Simulation summary

formula; space group; method; atomic volume [Å^3/atom]
In15CdO24; R-3; DFT (r2SCAN); 13.2
CoScSi; Pnma; DFT-PBEsol; 14.2
SrY3Si8CN13; P3; r2SCAN0; 11.6
Be12GeSi8B3C9N3; P6_3cm; DFT (r2SCAN); 8.8
Rb2ClF·2H2O; Pmm2; r2SCAN+rVV10; 17.0
Ti2ZrO6; Pnma; DFT (r2SCAN); 10.6
Mg15PdGa32O64; C2/m; DFT (r2SCAN); 10.2
RhNi7As7Se8S; P1; DFT (r2SCAN); 16.9